formula, space group, case, method, remark, result
hydroxylated (101) face of α-cristobalite SiO₂ with 4.9 OH nm⁻² present as single silanols, -, "band of the rock of CH3 bonded to Si (mixed with the antisymmetric Si-C stretch of CH3 bonded to Si; motion of the slab's own bonds; the 3rd highest in wavenumber of 3 such; 2 modes per cell) at the reacting site before the step O-SiMe3* + SiH2(NEt2)2 → O-SiH2(NEt2)* + SiMe3(NEt2) (earlier: SiMe3(NMe2) binds at O-H and loses NMe2 as HNMe2), 1.6 nm² cell", DFT (PBEsol), "not checked against measurements; less sure, as it couples to atoms that were held; rough, from few k-points", IR intensity per cell summed over both in-plane directions 6.3 km/mol
H-Ge(111) surface with each top Ge atom singly terminated, -, "etch step F2(g) → F (on a further Ge) + F (on the site's neighbour Ge and the site's own Ge), with the surface's Ge-Ge (the named bond) parted (the first reaction of F2 near the Ge-Ge back bond of (*Ge)2GeF2; once the site has reacted with 1 HF), 1.25 nm² cell", r2SCAN+rVV10, not checked against measurements, adsorption energy of the pre-reaction complex (negative if exothermic) -0.16 eV; energy of reaction (infinitely separated reactants to product) -4.56 eV
"initially bare NbN(100), after replacing 5.2 N per nm² by 3 F each", -, 0.78 nm² cell, r2SCAN+rVV10, "a rebuilt layer, which a real surface needn't reach; from a provisional projection; the slab may be too thin", "back-bond strength as mean ICOHP before modification, Nb–N bonds that stay intact at surface Nb bonding to 2 added F -3.75 eV; final-state average ICOHP of the unbroken back bonds to N of surface Nb atoms having 2 added F neighbours -4.23 eV"
Zn₂SnO₄ (P₄₁₂₂) with H/(H+O) = 1.56% (7.7×10²⁰ cm⁻³), -, "periodic array of neutral dopants, site beside 3 Zn and 1 Sn, at the undoped r2SCAN lattice, site symmetry 1, no spin-orbit coupling", r2SCAN meta-GGA, the same calculation in HSE06 missed its lab check, "calculated bandgap shift upon doping, measured between the host-like band edges 0.130 eV"
the reaction Ir(CH2CHCH2)3* → Ir(CH2CHCH2)2* + CH2CHCH2* on Ir(111) precovered with 3.7 CH3C per nm², -, 1.61 nm² cell, rev-vdW-DF2, this method puts whole depositions too far uphill, Δ_rE for separately adsorbed species -2.66 eV
zinc-blende gallium antimonide, -, "Si_Sb, charge -1, atom: Sb with 4 Ga at 2.65 to 2.69 Å, 4.3 Å from the defect", r2SCAN meta-GGA, -, ground-state Bader charge of Sb -0.32 e; Sb Bader charge variation ΔQ with respect to the perfect lattice -0.01 e
"bare CoSi2(111), ending in a Si-Co-Si trilayer", -, "ordered monolayer of the carboxylic acid C13H26O2 (R-COOH → RCOO* + ½ H2, R = dodecyl), 3.28 molecules per nm², 2 per cell", optB88-vdW on rev-vdW-DF2 geometries, not checked against measurements, "ΔE_rxn per molecule (vs uncoated surface + gas, negative if favourable) -2.24 eV"
wurtzite GaN, P63mc, "Ca on Ga's site next to Mn on Ga's site, net spin 3 μB at charge 0 and 4 μB at charge -1", HSE06 hybrid DFT, such values missed their lab check, "relaxation energy in charge state 0, from the equilibrium geometry of charge state -1 0.62 eV; Huang–Rhys factor in charge state 0, starting from the geometry of charge state -1 10; effective phonon energy at charge 0, 0/-1 configuration coordinate 54 meV; relaxation energy in charge state -1, from the equilibrium geometry of charge state 0 0.71 eV; Huang–Rhys factor in charge state -1, starting from the geometry of charge state 0 12; effective phonon energy at charge -1, 0/-1 configuration coordinate 54 meV"
Pd diffusion in bulk Ru, -, -, RPBE, the same calculation in r2SCAN missed its lab check, migration energy of the Pd–vacancy pair on Ru sites 2.19 eV
elementary step SiH₃CH₃* → SiH₂CH₃* + H* on the Co/Si-terminated CoSi(100) surface precovered by 0.6 iPr-dad nm⁻², -, "1.56 nm² cell, iPr-dad: 1,4-diisopropyl-1,4-diazabutadiene", harmonic transition-state theory on rev-vdW-DF2, this method missed its lab check on clean surfaces' barriers, "base-10 logarithm of the per-site reverse rate constant in s⁻¹ at 300 °C and unit coverages 6.8; log10 of the reactive sticking coefficient at 300 °C, neglecting site blocking by the layer 0.0"
pristine RuO₂(110), -, "ordered monolayer of the phosphonic acid C18H39O3P (R-PO(OH)2 → RPO3H* + H*, R = octadecyl, H* on a surface anion), 5.1 molecules per nm², 2 per cell", r2SCAN+rVV10 on rev-vdW-DF2 geometries, not checked against measurements; r2SCAN+rVV10's magnetism here may be an artefact, bare-surface work function Φ_0 5.61 eV
wurtzite aluminum nitride, -, "S_N-Nᵢ associate, in its lowest form at each charge", HSE06 hybrid DFT, the pair may not be bound; not checked against measurements, "CTL (+1/0) referenced to the valence band edge, cell volume changed hydrostatically by -1.5% 1.447 eV; CTL (+1/0) referenced to the valence band edge, cell volume changed hydrostatically by +1.5% 1.416 eV; (+1/0) charge transition level above the VBM at +2% biaxial strain in the (001) plane 1.237 eV; (+1/0) charge transition level above the VBM at -1% strain under uniaxial stress along [100], most favorable defect orientation 1.464 eV; (+1/0) charge transition level above the VBM at +1% strain under uniaxial stress along [100], most favorable defect orientation 1.406 eV"
"Hf₀.₅Zr₀.₅O₂:Sr,Nb (6.25 and 12.5 cat%, respectively) in the monoclinic P21/c phase", -, "stress-free, one quasi-random Hf13Zr13Nb4Sr2O64 cell", DFT (PBEsol), not checked against measurements, mean optical dielectric constant 5.29
amorphous In-Ga oxide (In:Ga = 1:2), -, "O atom (bonded to 1 In and 3 Ga at 1.92 to 2.23 Å), defect-free, quenched sample 8", HSE06 on r2SCAN geometries, such values missed their lab check; a learned potential made the glass, electric quadrupole coupling constant C_Q of the O-17 nucleus -2.17 MHz
rhombohedral bismuth triselenide, R3̄m, "Rh_Bi, with the pure elements as reservoirs", HSE06 hybrid DFT, a hybrid suits this metal reservoir poorly; not checked against measurements, formation energy with the Fermi level at midgap 0.06 eV; ground-state defect charge for E_F − E_V = E_g/2 0.00 e; formation energy in the 0 charge state with the Fermi level at the valence band maximum 0.06 eV
amorphous In-Zn oxide (In:Zn = 1:5), -, "Zn atom (bonded to 4 O; 3.19 Å from the defect) at an O vacancy (charge 0; the missing O was bonded to 4 Zn; nearest metals Zn at 1.7 Å, Zn at 1.8 Å, Zn at 1.9 Å, Zn at 2.1 Å and Zn at 3.2 Å)", LAK on r2SCAN geometries, such values missed their lab check; a learned potential made the glass; it may ionize in a larger cell, ⁶⁷Zn NQCC (C_Q) 11.7 MHz
reaction Ni(tmeda)Cl2* → Ni(CH3N(CH2)CH2CH2N(CH3)CH3)Cl2* + H* on Al/Ni-terminated NiAl(110) precovered with 11.0 H per nm², -, "1.64 nm² cell, tmeda: tetramethylethylenediamine", rev-vdW-DF2, -, length of the breaking C-H bond in the transition state 1.66 Å; modulus of the imaginary harmonic frequency of the transition structure on a rigid slab 1065 cm-1; net atomic Bader charges summed over the adsorbate in the transition state -1.19 e; zero-point energy contribution to the forward activation barrier -0.18 eV
rhombohedral indium gallium zinc oxide (ZnInGaO₄), R3m, "Be_Ga, ordered model, charge -1, no free-carrier scattering, 1e20 defects/cm³, 300 K, relaxation-time approximation", r2SCAN + T-matrix and Boltzmann transport, "this method missed its lab check on dopants that give free carriers; the defect's scattering is probably a little low; the real, disordered material conducts heat much less well", MFP below which phonons contribute 50% of the lattice thermal conductivity 220 nm
hydroxylated (0001) surface of hexagonal La₂O₃ with 10.0 OH groups per square nanometer, -, "band of the O-H stretch of weakly hydrogen-bonded OH bonded to three La (the higher in wavenumber of 2 such; 2 modes per cell) at the reacting site before the step O-H* + HfCl4 → O-HfCl3* + HCl, 1.2 nm² cell", DFT (PBEsol), "not checked against measurements; one of several forms of this termination; rough, from few k-points", IR intensity per cell summed over both in-plane directions 460 km/mol
O vacancy near the SiO₂/polar-GaN interfaces, -, "6.1 Å into the amorphous SiO2 from interface 1, the Ga face, (0001), of GaN against SiO2, total charge 0, reaction: Si-Si + H2 → Si-H + H-Si", RPBE, one path at one site in one model; may include a change elsewhere in the stack; not checked against measurements, forward barrier height 2.15 eV; reverse barrier 3.83 eV; ΔE_rxn -1.68 eV
amorphous phase of In-Ga-Zn-O with 2:3:1 cation stoichiometry, -, "O atom (bonded to 2 In and 2 Zn; 3.26 Å from the defect) at interstitial H (charge -1; as a hydroxyl; nearest metals Zn at 2.4 Å, In at 2.5 Å, In at 2.5 Å, Ga at 2.7 Å and Ga at 2.7 Å)", LAK on r2SCAN geometries, "such values missed their lab check; a learned potential made the glass; metals trap two of the electrons, and in HSE06 such forms are almost never as stable as charge +1", electric quadrupole coupling constant C_Q of the O-17 nucleus -2.00 MHz
orthorhombic rhodium silicide (RhSi), Pnma, "Mo diffusion by exchange with a vacancy, on Rh's site, paired with a vacancy of Rh, axes b < a < c, rich limits set by the pure elements or spontaneous vacancies, ignoring other compounds", RPBE on r2SCAN geometries, the same calculation in r2SCAN missed its lab check; an upper bound; diffusion in real samples may be far faster, "activation energy of diffusion with equilibrium vacancies, Rh-rich 5.05 eV; activation energy of diffusion with equilibrium vacancies, Si-rich 3.47 eV"
diamond cubic Si, Fd-3m, "Te on Si's site next to interstitial O, net spin 0 μB at charge +2 and 1 μB at charge +1", r2SCAN meta-GGA, -, ΔQ (+2/+1) 0.73 amu^½ Å; largest shift in atomic position between the relaxed +2 and +1 charge states 0.09 Å
SiH3Cl adsorbed on Si-terminated tetragonal MoSi2(112) precovered with 4.0 PF3 per nm², -, 1.24 nm² cell, optB88-vdW//rev-vdW-DF2, the same calculation in rev-vdW-DF2 missed its lab check on clean surfaces; an adsorbed state may be short-lived; the layer has a lower arrangement that the search missed; the search may have missed a lower arrangement of the layer, adsorption energy E_ads (negative = bound) -0.54 eV; adsorption energy relative to that on the clean surface (positive = destabilized) -0.15 eV
Pb adatom on a free-standing 1T-SnS₂ monolayer containing a single top-layer S vacancy, -, -, HSE06+rVV10 on r2SCAN+rVV10 geometries, the same calculation in r2SCAN+rVV10 missed its lab check, "E_b at the lowest-energy site, relative to the free atom (positive = bound) 3.39 eV; transition-state energy relative to the isolated atom, for passage through the sheet -1.34 eV; ΔE_min (ref. adatom on pristine sheet) -1.20 eV; transition-state energy of through-layer migration, adatom on the pristine layer as reference 0.85 eV"
a single Sn adatom on monolayer h-BN, -, unreacted with the surface, DFT (PBEsol), the same calculation in r2SCAN+rVV10 missed its lab check; the program warned about an electronic state, binding energy relative to the free atom (positive = bound) 0.49 eV
cubic zirconium monocarbide (ZrC), Fm3̄m, Feᵢ diffusion, PBEsol on r2SCAN geometries, not checked against measurements, "E_m (3D) 0.80 eV; formation energy of the highest transition state for Fe migration, referenced to bulk Fe 6.19 eV"
bare monoclinic HfO2(-111), -, "surface Hf atom (bonded to 6 O, and to N of the adsorbate; 1.3 Å below the adsorbate-free surface's top heavy atom) beside intact adsorbed NMe3, coverage 0.76 per nm²", r2SCAN on r2SCAN+rVV10 geometries, -, "Bader charge on Hf in the ground state 2.62 e; final-state partial charge on Hf from Bader analysis, including the charge of the core hole 2.75 e"
zinc-blende SiGe, -, "Ag_Si, an ordered alloy, charge +1, spin 1, about Cs symmetry, nucleus: Ge with 3 Si at 2.38 to 2.39 Å and 1 Ag at 2.52 Å, with the most spin", HSE06 hybrid DFT, the isotropic part lacks core polarization, isotropic hyperfine coupling A_iso of the ⁷³Ge nucleus -21.7 MHz; anisotropic ⁷³Ge hyperfine coupling constant b (A∥ = a + 2b) -7.97 MHz
the gas-phase oxidative addition Ru(acac)2(CO) + N2H4 → Ru(acac)2(NH2)2(CO), -, acac: acetylacetonate, ωB97X-D3(BJ), "a species has a lower, rearranged form", "length of the broken N–N bond at the product geometry 2.96 Å; N–N Mayer bond order in the product (cleaved bond) 0.15; ruthenium–nitrogen separation, shorter new bond in the product 1.83 Å; Ru-N Mayer bond order of the shorter new bond in the product 1.38; r(Ru–N) of the longer newly formed bond in the product 1.87 Å; Ru-N Mayer bond order of the longer new bond in the product 1.21"
cubic carbon (C), Fd3̄m, "Mg_C-Va_C associate, charge -3, spin 1/2, about Ci symmetry, nucleus: C with 3 C at 1.49 to 1.51 Å and 1 Mg at 2.06 Å, 2.75 Å from the atom with the most spin, mean of 2 alike", DD-PBE0 on HSE06 geometries, -, carbon-13 contact hyperfine coupling 65.9 MHz; ¹³C anisotropic hyperfine parameter b (A∥ = a + 2b) 19.4 MHz; site spin magnetisation (Voronoi-cell integration) 0.168 electrons
single W adatom on one layer of pseudomorphic Ru on Mo(110), -, -, r2SCAN+rVV10, this method missed its lab check on metal adatoms; probably depends on the cell's size; the added element's arrangement is assumed, adsorption energy referenced to the isolated gas-phase atom (negative if bound) -6.965 eV